formula	space group	case	theory	remark	result
non-crystalline InGaZnO4	-	O atom (bonded to 2 Ga and 1 Zn; 2.84 Å from the defect) at an O vacancy holding one H (charge +1; as H on metal; the missing O was bonded to 2 Ga and 1 Zn; nearest metals Ga at 1.9 Å, Zn at 2.4 Å, Ga at 2.9 Å, Ga at 3.0 Å and In at 3.5 Å)	r2SCAN	such values missed their lab check; a learned potential made the glass	¹⁷O quadrupolar coupling constant C_Q 5.62 MHz; ηQ 0.69
gaseous P(OH)2	-	name: dihydroxophosphorus	CCSD(T)//ωB97X-D3(BJ)	not checked against measurements; a ground state's spin is unsure	EA (adiabatic, anion made up of loosely associated fragments) 0.68 eV; anion vertical detachment energy (anion consists of loosely bound fragments) 1.76 eV
amorphous GaZnO_x (Ga/Zn = 1/5)	-	O atom (bonded to 4 Zn; 3.89 Å from the defect) at an O vacancy (charge 0; the missing O was bonded to 4 Zn; nearest metals Zn at 1.5 Å, Zn at 1.6 Å, Zn at 2.3 Å, Zn at 2.4 Å and Zn at 3.6 Å)	LAK on r²SCAN geometries	such values missed their lab check; a learned potential made the glass	¹⁷O quadrupolar coupling constant C_Q 1.78 MHz
an isolated pair of neutral Cd and Sb atoms	-	lowest electronic state found, head-on collision, by centre-of-mass energy	scalar-relativistic r²SCAN	not checked against measurements	classical turning point at 1 eV 2.260 Å; classical turning point at 3 eV 2.045 Å; classical turning point at 10 eV 1.779 Å; classical turning point at 30 eV 1.518 Å; classical turning point at 100 eV 1.236 Å; classical turning point at 300 eV 0.987 Å
Mg/O co-substituted wurtzite Al0.75Sc0.25N (2.08% of cation sites Mg, 2.08% of anion sites O)	-	fully relaxed, single Al35Sc12MgN47O SQS, single domain	r2SCAN	not checked against measurements	C11 325 GPa; C12 144 GPa; C13 127 GPa; C33 244 GPa; C44 104 GPa
WH2Cp2 adsorbed on W(110)	-	-	rev-vdW-DF2	some starts fell apart, so it may be short-lived	nearest-neighbour distance from adsorbate W to surface W 2.57 Å; nearest-neighbour C_ads–W_surf distance 2.15 Å; nearest-neighbour H_ads–W_surf distance 1.94 Å; longest W-C bond length in the adsorbate 2.38 Å; longest C–C bond in the adsorbed species 1.54 Å; adsorbate W–H bond length 1.83 Å
wz-Al0.75Sc0.25N alloyed with P at an anion fraction of 4.17%	-	fully relaxed Al36Sc12P2N46 supercell, one special quasi-random structure	r2SCAN	-	clamped static relative permittivity perpendicular to the c axis 9.62; κ33 (static, fixed strain) 12.50
hexagonal GaN	P6_3mc, no. 186	Sn_Ga at an a-type edge threading dislocation, Burgers vector 1/3⟨11-20⟩, line along [0001], glide plane (1-100), core structure: 5/7 ring, one defect per 10.4 Å of line	r2SCAN	not checked against measurements	charge transition level ε(+1/0) at the dislocation core, relative to the bulk VBM 1.49 eV; charge transition level ε(0/-1) at the dislocation core, relative to the bulk VBM 1.77 eV
PrAlO3	R-3c	-	HSE06 on r²SCAN+rVV10 geometries	4f levels left out	computed band gap 5.31 eV
gas-phase dissociative ionization e⁻ + SeCl(OiPr) → Se(OiPr)⁺ + Cl + 2 e⁻	-	-	B2GP-PLYP-D3(BJ)//ωB97X-D3(BJ)	not checked against measurements	thermochemical threshold Eth(0 K) 10.85 eV
the gas-phase oxidative addition Ru(CO)3 + CH3OH → RuH(CH3O)(CO)3	-	-	PBE0-D3(BJ)//ωB97X-D3(BJ)	the same calculation in ωB97M-V missed its lab check on transition metals' reaction enthalpies	298 K reaction enthalpy -113.6 kJ/mol
bare Mo(110)	-	intact adsorbed EtOH, coverage 0.89 per nm²	r²SCAN on r²SCAN+rVV10 geometries	-	post-adsorption work function φ 3.71 eV
amorphous HfSiO4	-	reaction Si-O + H2O → Si-OH + H-O of one molecule with one Si-O bond, at one 1.61 Å bond picked as typical, with the attacked Si bonded to 4 O, and the leaving O to 1 Si and 2 Hf at angles of 96° and 159° to the bond	transition-state theory on r²SCAN+rVV10	not checked against measurements; a learned potential made the glass; other bonds change too; may be several orders of magnitude too high; the search is unsure in glasses with a metal; includes the molecule's move from another atom, where it may react more easily; rough, as the saddle's unstable mode wasn't resolved; the attacked bond doesn't fully break; no tunnelling or back reaction	log10 of the rate constant in s⁻¹ from the pre-reaction complex at 25 °C -5.4
bare (100)-oriented copper surface	-	ordered monolayer of the phosphonic acid C6H7O3P (R-PO(OH)2 → RPO3H* + ½ H2, R = phenyl)	r²SCAN+rVV10 on rev-vdW-DF2 geometries	not checked against measurements; a small difference, which magnifies errors	energy change per molecule added on taking the packing density from 3.94 to 4.51 per nm² (negative if energy is released) -2.0 eV
the gas-phase dissociation GeH(OH)3 → GeH(OH)2 + OH	-	-	CCSD(T)//ωB97X-D3(BJ)	not checked against measurements	bond dissociation energy (BDE) at 0 K 4.62 eV
GeH3⁻ formation from Ge(GeH3)Cl3 by gas-phase DEA with loss of neutral GeCl3	-	-	r²SCAN-D4//ωB97X-D3(BJ)	not checked against measurements	thermochemical threshold Eth(0 K) 1.12 eV
second transition state in the aqueous cleavage of the Si-Cl bond of SiCl(OH)2-Cl by acid hydrolysis with H3O⁺	-	3 further explicit waters, etchant at 1 mol/L, associative path; at this point: Si-Cl breaks and H transfer	ωB97M-V/SMD//B3LYP-D4	-	Wiberg index of the scissile Si–Cl bond to the leaving group 0.54; IAO charge on the central Si atom 1.63 e; IAO atomic charge on the departing Cl atom -0.57 e
H-terminated Si(100)-(2×1) (one H per dimer atom)	-	etch step (*Si)2(*SiH)SnF + HF(g) → (*Si)2SnF2 + *SiH2 (HF breaking the Sn-Si dimer bond; Sn in place of the reacting Si atom), supercell cross-section 1.18 nm²	r²SCAN+rVV10	-	vibrational zero-point correction to ΔE‡ with respect to the pre-reaction adsorption complex -0.13 eV; ZPE correction to ETS (referenced to the separated reactants) -0.05 eV; ZPE correction to the reactant adsorption energy 0.08 eV; zero-point energy correction to the reaction energy relative to the separated reactants 0.01 eV
monoclinic ZrO2	-	H_i–H_i, charge -1, spin 1/2, about C1 symmetry, nucleus: Zr with 7 O at 2.05 to 2.28 Å, 5.72 Å from the atom with the most spin	HSE06	this charge is never the stable one	atomic spin population (Voronoi partitioning) 0.005 electrons; local s-channel spin population (PAW-sphere projection) 0.001 electrons; d-orbital spin population in the atom's PAW sphere 0.004 electrons
Mg-doped m-HfO2 (P21/c), 3.12 cat% Mg, with 1.56% compensating O vacancies	-	lattice-matched to the polar phase's (111) plane under 0% biaxial strain, own minimum-energy orientation, cation disorder from a single Hf31MgO63 SQS	r2SCAN	not checked against measurements	mean static dielectric constant at fixed strain 25.6; out-of-plane static dielectric constant at constant strain, long axis about 55° and twofold axis about 55° off the film normal, the normal lying in its acute angle 20.5; one third of the trace of the optical dielectric tensor 4.47; lowest eigenvalue of the clamped static dielectric tensor 15.4; intermediate principal value of the clamped static dielectric tensor 22.5; highest principal component of the static clamped-strain permittivity 39.0
protolytic elimination of HF from HfF4 + CH3OH to form Hf(CH3O)F3 in the gas phase	-	-	PBE0-D3(BJ)//ωB97X-D3(BJ)	the same calculation in ωB97M-V missed its lab check on transition metals' reaction enthalpies	298 K reaction enthalpy 28.5 kJ/mol
aqueous cleavage of the Si-O bond of SiF2-O in the ring SiF2O(SiH2O) (a cluster model of strained SiO2) by water	-	neat H₂O, associative path, 3 added explicit H₂O	ωB97M-V/SMD//B3LYP-D4	this method missed its lab check; no saddle was found, so a constrained structure stands in for it; in ωB97M-V/SMD it lies below a neighboring minimum, so is no barrier from that side	activation free energy from the separated reactants to the first transition state (Si–O bond formation) at 25 °C 23.9 kJ/mol
aqueous Ga-N scission with H3PO4 as the etching species (Ga(OH)2(H2O)-NH2 cluster for GaN)	-	explicit solvation by 3 further H2O, 1 mol dm⁻³ etchant, mechanism in which the metal first coordinates the new ligand	ωB97M-V/SMD//B3LYP-D4	this method missed its lab check; the metal has fewer neighbors than in many solids, so may react far more easily than its film; the metal may hold too few waters; ωB97M-V's barriers on metals are below measured ones	contribution of the gas-phase electronic energy to Δ‡G at T = 25 °C 50.2 kJ/mol; solvation contribution to the Gibbs free energy of activation (implicit solvent, 25 °C) 3.3 kJ/mol; zero-point vibrational energy (ZPVE) contribution to the Gibbs energy of activation at 25 °C -2.5 kJ/mol; finite-temperature enthalpy correction to the Gibbs free energy barrier (without ZPVE) at 25 °C 0.0 kJ/mol; −TΔS‡ at 25 °C -0.8 kJ/mol
pristine NiAl (110) facet	-	Cl atom (bonded to Al and 2 Ni of the surface) of reacted SiHCl3 (split into Cl2HSi (on Ni) and Cl (on Al and Ni)), surface concentration Γ = 1.08 nm⁻²	r²SCAN ΔSCF on r²SCAN+rVV10 geometries	not checked against measurements; other products may be lower	Cl 2p3/2 core-level shift (CLS) from Cl bound to Si in gas-phase SiHCl3 after conversion to the vacuum scale by adding the adsorbate-free surface's work function -2.89 eV; Cl 2p3/2 XPS shift due to initial-state effects, relative to Si-bound Cl in SiHCl3 vapor, after adding the work function of the surface without adsorbate 0.47 eV; Cl 2p3/2 BE shift due to final-state effects, referenced to Cl bound to Si in SiHCl3 vapor (WF of the adsorbate-free surface added to the BE) -3.36 eV
Au_S defect in a free-standing 2H-MoS2 monolayer	-	-	HSE06	such sites, shapes and spins missed their lab check	net spin magnetic moment (q = +1) 0.0 μ_B; d(Au–Mo) to the nearest neighbour at q = +1 2.74 Å; q_Bader(Au), charge state +1 -0.13 e; net spin magnetic moment (q = 0) 1 μ_B; d(Au–Mo) to the nearest neighbour at q = 0 2.73 Å; q_Bader(Au), charge state 0 -0.17 e
slab model of the monoclinic HfO2 (010) surface (P21/c, free-standing, 6 cation layers)	-	in-plane cell optimized, areas taken as A0 (as cut), no surface passivation	one-shot HSE06 on r²SCAN+rVV10 orbitals and geometries	not checked against measurements; the k-mesh can miss a band edge	E_vac − E_VBM averaged over both surfaces 9.16 eV; Eea averaged over the two sides 3.51 eV; computed band gap (counting any surface states) 5.66 eV
Co(C2H5)Cl on Al/Co-terminated CoAl(110)	-	-	rev-vdW-DF2	the program warned about an electronic state	nearest-neighbour distance from adsorbate Co to surface Co 2.18 Å; nearest-neighbour Co_ads–Al_surf distance 2.64 Å; nearest-neighbour Cl_ads–Co_surf distance 2.31 Å; adsorbate Co–C bond length 1.93 Å; longest C-H bond length in the adsorbate 1.11 Å; d(C–C) in the adsorbate 1.52 Å
scission of surface-bound RhCl(CO)2 into surface-bound RhCl(CO) and CO on Rh(111) predosed with Si to 9.9 atoms/nm²	-	cell cross-section 1.01 nm^2	rev-vdW-DF2	this method missed its lab check on clean surfaces' barriers; a pose with a barely broken bond is lower; an adsorbed state may be short-lived; it may split as it lands	activation energy from the adsorbed reactant 0.32 eV
carbon-depositing step CCCC* → CCC* + C* on the (10-15) face of ruthenium	-	-	RPBE//rev-vdW-DF2	-	activation energy from the adsorbed reactant 1.07 eV
γ-InSe	R3m, no. 160	Cl_i defect, chemical potentials referenced to the elemental phases	rev-vdW-DF2 with HSE06 band edges	a lower state may be missing; not converged with the cell's size; not checked against measurements	formation energy with the Fermi level at midgap -1.02 eV; most stable charge state with the Fermi level at midgap 1 e
amorphous SiO2 with a surface OH concentration of 4.1 × 10¹⁴ cm⁻²	-	etch step (*O)2SiF(OH) + H2O(g) → (*O)SiF(OH)2 + *OH (H2O breaking the Si-O back bond), site with one Si atom initially bonded to one F (1.59 Å) and three O (1.59, 1.61, 1.63 Å), 1.45 nm² surface cell	transition-state theory on rev-vdW-DF2//r²SCAN+rVV10	r2SCAN+rVV10 missed its lab check on barriers; one patch of a glass that a learned potential made; one site of one small amorphous model; the reference surface relaxed to a lower form; the surface is metastable, as it has a lower form	log10 of the reaction rate per free site (s⁻¹) from the gas at 1 Torr and 250 °C -4.8; log10 of the reaction rate per free site (s⁻¹) from the gas at 1 Torr and 600 °C -2.1; lg(k/s⁻¹) at 25 °C, reactant already adsorbed -10.6; lg(k/s⁻¹) at 250 °C, reactant already adsorbed -1.0; lg(k/s⁻¹) at 600 °C, reactant already adsorbed 4.2
orthorhombic Ni2Si	Pnma, no. 62	isolated 0.18 nm thick (010) slab, 1 monolayer	r2SCAN	not checked against measurements; magnetic here, unlike the bulk, perhaps spuriously	excess energy with respect to bulk at 0 K 1.456 eV atom⁻¹; excess energy normalized by the nominal surface area at 0 K 2.02 J m-2